Simulation summary

- ZrNb₅Au₂ in P-4m2: revTPSS (remark: doubtful: it includes the strain energy of another functional's geometry) mixing enthalpy with respect to Pm-3n Nb₃Au and Pm-3n Zr₃Au -2.514 meV atom⁻¹
- AuInTe₂ in P2₁, As_{Te} (4-fold site), 1 out of 16: DFT (r2SCAN) (remark: doubtful: it includes the strain energy of another functional's geometry) substitution energy E_sub 0.86 eV
- La5SnTe4 in I4/m, (110) surface, 14.4 Å film: DFT (r2SCAN) E_surf 0.62 J/m^2
- In6AlGa3P4As6 in Pm: PBE0 theoretical electronic band gap 1.43 eV